Calculated properties

gas-phase dissociative ionization e⁻ + Hf(vinyl)4 → Hf(vinyl)3 + C2H3⁺ + 2 e⁻ / B2GP-PLYP-D3(BJ)//ωB97X-D3(BJ) (remark: not checked against measurements) / thermochemical threshold at 0 K 12.37 eV
the gas-phase dissociative electron attachment e⁻ + MoO2I2 → MoOI2 + O⁻ / r2SCAN-D4//ωB97X-D3(BJ) (remark: not checked against measurements) / thermochemical threshold at 0 K 4.85 eV